First-principles data

Calculations on the gas-phase dissociative ionization e⁻ + Co(CO)(NO)(NCMe) → Co(CO)(NCMe) + NO⁺ + 2 e⁻ (NCMe: acetonitrile) with B2GP-PLYP-D3(BJ)//ωB97X-D3(BJ) (remark: not checked against measurements; the double hybrid and the other functionals disagree; spin-contaminated) yield a thermochemical threshold Eth(0 K) of 10.05 eV.

With r2SCAN-D4//ωB97X-D3(BJ), we obtain for the gas-phase ion-pair formation e⁻ + AlH(OEt) → AlH⁻ + OEt⁺ (rearranged) + e⁻ (remark: not checked against measurements) a thermochemical threshold Eth(0 K) of 9.56 eV.